Simulation summary

Calculations on the reactant adduct of the vapor-phase abstraction step Ta(CH3)3Cl2 + CF3 → Ta(CH2)(CH3)2Cl2 + CHF3 (doublet) with PW6B95-D3(BJ)//ωB97X-D3(BJ) (remark: not checked against measurements) yield a relative enthalpy ΔH at 298 K (isolated reactants taken as zero) of -7.2 kJ mol⁻¹.
Calculations on the calcium-tantalum pair (Ca_Hf–Ta_Hf) in monoclinic hafnium(IV) oxide (charge 0, spin 1/2, about C1 symmetry, nucleus: Ca with 7 O at 2.25 to 2.37 Å, part of the defect, 2.35 Å from the atom with the most spin) with DD-PBE0 on HSE06 geometries (remark: this charge is never the stable one; the isotropic part lacks core polarization) yield a ⁴³Ca Fermi contact coupling of -9.71 MHz and an anisotropic ⁴³Ca hyperfine constant b (A∥ = a + 2b) of -2.48 MHz.
Calculations on C in place of O with additional H near the interface of amorphous SiO2 atop amorphous InGaZnO4 in model 2 (6.6 Å into the amorphous InGaZnO4 from interface 1) with DFT-HSE06 (remark: one site in one model; includes a wider rearrangement of the stack; an unsure charge correction; the passivant doesn't stay bonded at the defect; its depth differs with its charge; not checked against measurements) yield a binding energy relative to interstitial H 5.0 Å into amorphous InGaZnO4, bound positive, Fermi level at the amorphous InGaZnO4 valence band edge of 0.42 eV.
Calculations on a Ga atom (bonded to 4 O; 3.03 Å from the defect) at an O vacancy (charge +2; the missing O was bonded to 3 Ga; nearest metals Ga at 2.4 Å, Ga at 2.7 Å, Ga at 2.8 Å, Ga at 3.0 Å and Ga at 3.0 Å) in Ga2O3 (amorphous) with DFT-r2SCAN (remark: such values missed their lab check; a learned potential made the glass) yield a ⁷¹Ga NMR quadrupolar coupling parameter C_Q of 25.0 MHz and a quadrupolar asymmetry parameter η_Q of 0.79.
Calculations on the second transition state in the aqueous cleavage of the Si-O bond of Si(CH3)(OH)2-OSiH3 (a cluster model of a low-k organosilicate) by F⁻ (4 further explicit waters, etchant at 1 mol/L, associative path; at this point: Si-O breaks) with B3LYP-D4/C-PCM yield a distance between the central Si and the leaving O of 2.300 angstrom and an imaginary frequency magnitude of 173 cm^-1.
With DFT-r2SCAN, we obtain for niobium interstitial in amorphous Ir45Ta55 (relaxed from the largest voids, mean over sites) (remark: not checked against measurements; a learned potential made the glass) an E_sol (ref. bulk Nb) of 0.48 eV and an E_sol(TS) of the lowest-barrier hop, ref. bulk Nb of 2.39 eV.
With rev-vdW-DF2, we obtain for the band of the N-H stretch of NH bonded to Hf and Si (one mode per cell) at the reacting site after the step N-H* + Hf(NEtMe)4 → N-Hf(NEtMe)3* + HNEtMe on Si(100)-(2×1):H,NH2 (one of each per dimer, NH2 at the same end of every dimer in a row) (1.2 nm² cell) (remark: not checked against measurements; the product may have lower forms) a surface-normal component of the infrared intensity per cell of 0.0 km/mol.
With r²SCAN + transition-state theory with a kT/h prefactor, we obtain for a C dangling bond (backed by three C, a C on a Si site of the top layer) near the interface of SiO2 on the polar faces of 4H-SiC (model 4) (0.9 Å into the 4H-SiC from interface 1, the Si face, (0001), of 4H-SiC against SiO2, total charge 0, reaction: C-H + NH3 → C-NH2 + H2) (remark: one path at one site in one model; the bonds that change differ from those named; not checked against measurements) a log10(k_forward [s⁻¹]), ZPE included, at 125 °C of -31.2, a log10(k_forward [s⁻¹]), ZPE included, at 400 °C of -13.0, a decadic logarithm of the ZPVE-corrected rate constant of the reverse reaction in s⁻¹ at 125 °C of -23.3 and a decadic logarithm of the ZPVE-corrected rate constant of the reverse reaction in s⁻¹ at 400 °C of -8.3.